Calculated properties

regular near-interface Si–Si bond in SiO₂/Si(001) model 3, 1.6 Å into the Si from interface 1, total charge 0, reaction: Si-Si + H2S → Si-SH + H-Si | DFT-HSE06 (remark: one path at one site in one model; an end point may not be fully relaxed; the products have a lower arrangement; not checked against measurements) | energy of the final state relative to the neutral site alone and H2S in the gas: 2.08 eV